r²SCAN with HSE06 band edges predicts that Lu on Nb's site in scheelite LuNbO4 [I41/a] (in the growth that favours it most) has a formation energy with Fermi level in mid gap of 0.44 eV.